Computed values

## gas-phase reaction MoO2Br2 + Si(OH)(OSiH3)3 → MoO(OSi(OSiH3)3)(OH)Br2, second reactant: a molecular model of a lone silanol; surface modeled: silica
PBE0-D3(BJ)//ωB97X-D3(BJ) results
remark: not checked against measurements
298 K reaction enthalpy: -33.4 kJ mol⁻¹